Computed values

Crystal  Symmetry  Method  Calculated minimum direct band gap [eV]  experiment
CsCl-type cesium hydride  No. 221  HSE06  3.66  CsH (Fm-3m): band gap = 4.4 eV (at zero pressure)